DFT results

[r²SCAN] KSn(SO4)F [P-1]: zz component of the K electric-field-gradient tensor in its principal axis system = -1.36 ×10²¹ V/m², electric field gradient asymmetry η at the potassium nucleus = 0.44, absolute value of eQV_zz/h at the potassium nucleus = 1.98 MHz, highest pure quadrupole resonance frequency of potassium = 1.02 MHz, zz component of the Sn electric-field-gradient tensor in its principal axis system = -24.0 ×10²¹ V/m², electric field gradient asymmetry η at the tin nucleus = 0.21
[r2SCAN+rVV10] monoclinic FrCl4F [C2/m, #12]: zz component of the Fr electric-field-gradient tensor in its principal axis system = -28.4 ×10²¹ V/m², electric field gradient asymmetry η at the francium nucleus = 0.35, zz component of the F electric-field-gradient tensor in its principal axis system = 16.3 ×10²¹ V/m², electric field gradient asymmetry η at the fluorine nucleus = 0.03